Calculated properties

compound & case & method & remark & quadrupole coupling C_Q of ¹⁷O [MHz] \\
\hline
non-crystalline InGaZnO₄ & O atom (bonded to 1 In, 1 Ga and 2 Zn; 3.40 Å from the defect) at an O vacancy (charge +2; the missing O was bonded to 3 In; nearest metals In at 2.1 Å, In at 2.2 Å, In at 2.2 Å, Zn at 3.0 Å and In at 3.2 Å) & HSE06 on r2SCAN geometries & such values missed their lab check; a learned potential made the glass & 2.51 \\